With MACE-MPA-0 (machine-learned potential), we obtain for monoclinic GeNi6Pd2Si7 (space group Pm, monoclinic) (-0.75% uniaxial strain parallel to [010]) a volume of 13 Å³ per atom.